DFT results

When Be4AlO4N (P3m1) is calculated with r²SCAN, the density is 3.22 g/cm³, the energy above competing phases is 79 meV/atom and the cohesive energy is 6.12 eV/atom. We ran r²SCAN on SrSnC (P21/c) and found that its density is 4.39 g/cm³, its energy above competing phases is 55 meV/atom, its cohesive energy is 4.70 eV/atom and its states at Fermi level is 0.26 per eV per atom. When CoBe2 (P6/mmm) (spin-restricted) is calculated with r²SCAN, the density is 5.13 g/cm³, the cohesive energy is 4.28 eV/atom and the states at Fermi level is 0.419 per eV per atom. We ran r²SCAN on Hf3GeC2 (P63/mmc) and found that its density is 11.87 g/cm³, its energy above competing phases is -8 meV/atom, its cohesive energy is 7.35 eV/atom and its states at Fermi level is 0.25 per eV per atom. We ran r²SCAN on W2Fe3Co (R-3m) and found that its density is 13.00 g/cm³, its energy above competing phases is 216 meV/atom, its cohesive energy is 5.65 eV/atom and its states at Fermi level is 1.16 per eV per atom. We ran r2SCAN+rVV10 on In2GeSe5 (Pc) and found that its density is 5.06 g/cm³, its energy above competing phases is 14 meV/atom and its cohesive energy is 3.38 eV/atom. When Ti2V4CoGa3 (R-3m) is calculated with r²SCAN, the density is 6.65 g/cm³, the energy above competing phases is 111 meV/atom, the cohesive energy is 4.41 eV/atom and the states at Fermi level is 0.58 per eV per atom. When V2OTe2 (I4/mmm) is calculated with r2SCAN+rVV10, the density is 5.78 g/cm³, the energy above competing phases is 41 meV/atom, the cohesive energy is 4.77 eV/atom and the states at Fermi level is 0.48 per eV per atom. We ran r²SCAN on LaCu3O6 (R-3m) and found that its density is 5.01 g/cm³ and its cohesive energy is 4.60 eV/atom. We ran r²SCAN on Li2BeSi3 (I-42d) and found that its density is 2.00 g/cm³ and its cohesive energy is 3.54 eV/atom. We ran r2SCAN+rVV10 on Ag4WTe4 (P-1) and found that its density is 8.57 g/cm³, its energy above competing phases is 28 meV/atom, its cohesive energy is 3.52 eV/atom and its states at Fermi level is 0.19 per eV per atom. We ran r2SCAN+rVV10 on Sb4Se5S (P21/m) and found that its density is 5.52 g/cm³, its energy above competing phases is 0 meV/atom and its cohesive energy is 3.07 eV/atom. When Cu2(SeO4)F2 (Ccce) is calculated with r2SCAN+rVV10, the density is 4.59 g/cm³ and the cohesive energy is 3.71 eV/atom. We ran r2SCAN+U+rVV10 on CoSnO4 (P2/m) and found that its density is 6.07 g/cm³ and its energy above competing phases is 105 meV/atom. When ScNbV4In2 (P4/mmm) is calculated with r²SCAN, the density is 6.64 g/cm³, the energy above competing phases is 134 meV/atom, the cohesive energy is 4.32 eV/atom and the states at Fermi level is 1.84 per eV per atom. We ran r²SCAN on KLiMn5Cu2As5 (P4/nmm) and found that its density is 5.06 g/cm³, its energy above competing phases is 37 meV/atom, its cohesive energy is 3.37 eV/atom and its states at Fermi level is 0.32 per eV per atom.